Computed values

A disordered solid solution of InAlO3 (R-3c) was studied in DFT (r2SCAN), where its volume equals 11 Å³ per atom.